We ran B3LYP-D4/C-PCM with no outer waters on [Cu(C5H7O2)(OH)(H2O)2] in aqueous solution (square pyramidal, doublet, ligand bound by 2 carbonyl O; ligand, in any protonation state: acetylacetonate) and found that its shortest bond length from Cu to the ligand's carbonyl O is 1.945 Å, its longest bond length from Cu to the ligand's carbonyl O is 1.978 Å, its Cu–OH bond length is 1.907 Å, its shortest Cu–O(aqua) bond length is 2.095 Å and its longest Cu–O(H2O) bond is 2.424 Å.